Task: estimate the DFT-HSE06 result for a neutral In-on-Al antisite defect (site 2 of 3) in Ba$_2$AuIn$_3$Al$_4$ [P-4m2] (30 atoms/cell).
Answer: mean density of states in a window of roughly ±0.4 eV centred on E$_F$ 0.308 states/eV per atom

Q: What does r2SCAN+rVV10 give for a neutral O interstitial defect in CaMg$_{14}$Zr [P4/mmm] (32 atoms/cell)?
A: The mean density of states in a window of roughly ±0.4 eV centred on E$_F$ is 0.520 states/eV per atom.

Q: What does DFT-HSE06 give for Bi substituting for Sb (4-fold site) in BaPdAgSb$_2$ [Cmme] (substituted fraction x = 1/12)?
A: The mean density of states in a window of roughly ±0.4 eV centred on E$_F$ is 0.326 states/eV per atom.

Q: What does DFT-HSE06 give for Ir$_4$AgCu [Amm2]?
A: The mean density of states in a window of roughly ±0.4 eV centred on E$_F$ is 0.732 states/eV per atom.

Q: What does optPBE-vdW give for a neutral Ca-on-Pd antisite defect in Ca$_2$RhPdN [P4/mmm] (40 atoms/cell) (remark: doubtful: the average over energy may be far from the value at the Fermi level itself, and can even change the other way)?
A: The mean density of states in a window of roughly ±0.4 eV centred on E$_F$ is 0.414 states/eV per atom.

Task: estimate the optB86b-vdW result for a sheet of ZrSnSe$_4$.
Answer: mean density of states in a window of roughly ±0.4 eV centred on E$_F$ 0.285 states/eV per atom

Task: estimate the DFT (LDA) result for Al substituting for Sn in Pd$_7$Sn [Fm-3m] (substituted fraction x = 1/4).
Answer: mean density of states in a window of roughly ±0.4 eV centred on E$_F$ 1.156 states/eV per atom

Task: estimate the DFT-r2SCAN result for a neutral Ir-on-Sb antisite in Y5Ir2Sb [Fmmm] (32-atom cell).
Answer: mean density of states in a window of roughly ±0.4 eV centred on E$_F$ 0.802 states/eV per atom

Q: What does DFT-r2SCAN give for a neutral O monovacancy (site 2 of 2) in CuNi$_2$GeO$_6$ [R3] (40 atoms/cell) (remark: doubtful)?
A: The mean density of states in a window of roughly ±0.4 eV centred on E$_F$ is 0.259 states/eV per atom, the spin polarization ratio near the Fermi energy is 75.41 %, the total spin moment per cell is 8.002 Bohr magnetons and the largest atomic spin magnetic moment is 1.466 Bohr magnetons.

Q: What does r2SCAN-L give for Hf substituting for Ti in TiRuAl$_5$ [P4/mmm] (substituted fraction x = 1/4)?
A: The mean density of states in a window of roughly ±0.4 eV centred on E$_F$ is 0.408 states/eV per atom.

Task: estimate the DFT-HSE06 result for Co3NiAs3S5 [R3].
Answer: mean density of states in a window of roughly ±0.4 eV centred on E$_F$ 0.447 states/eV per atom

Q: What does HSE03 give for Sc$_2$SbBi [P6$_3$/mmc]?
A: The mean density of states in a window of roughly ±0.4 eV centred on E$_F$ is 0.179 states/eV per atom, the polycrystalline shear modulus in the Voigt-Reuss-Hill approximation is 39.49 GPa, the VRH-averaged elastic modulus E is 99.13 GPa, the c$_{11}$ is 106.7 GPa, the c$_{12}$ is 42.12 GPa and the c$_{13}$ is 49.42 GPa.

Task: estimate the OFR2 result for a neutral Zn monovacancy (next to 10 Zn) in YNiZn$_{11}$ [P-1] (26 atoms/cell).
Answer: mean density of states in a window of roughly ±0.4 eV centred on E$_F$ 0.408 states/eV per atom

Task: estimate the optB88-vdW result for Hf2TiSiGe [Pmc21].
Answer: mean density of states in a window of roughly ±0.4 eV centred on E$_F$ 0.799 states/eV per atom and energy relative to the composition-weighted average of Hf$_2$TiSi$_2$ and Hf$_2$TiGe$_2$ in their P4/mbm forms 2.809 meV per atom

Task: estimate the N12 result for a neutral Ta-on-Sr antisite defect (site 1 of 2) in Sr$_3$TaTi$_2$O$_9$ [P-3m1] (45 atoms/cell).
Answer: mean density of states in a window of roughly ±0.4 eV centred on E$_F$ 0.252 states/eV per atom

Q: What does DFT (LDA) give for SrCaIr$_3$Rh [R3m]?
A: The mean density of states in a window of roughly ±0.4 eV centred on E$_F$ is 1.057 states/eV per atom.